Simulation summary

PbTiMoO6 (space group P3) / r2SCAN / calculated band gap: 2.34 eV